Computed values

PBEsol ΔSCF on r2SCAN+rVV10 geometries run on adsorbate-free Mo (110) facet, surface Mo atom (bonded to 10 Mo, and to Ru of the adsorbate; 0.1 Å above the adsorbate-free surface's top heavy atom; one of 4 alike) beside the adsorbed product of the step RuCp2 → Ru(C5H5)* + C5H5*, 0.89 nm⁻² coverage (remark: its lab check passed, but had no case like this; the product may have lower forms) finished: Mo 3d5/2 XPS peak position on a Fermi-referenced binding-energy scale calibrated with one measured line = 227.79 eV, XPS chemical shift of Mo 3d5/2 from the substrate component = -0.11 eV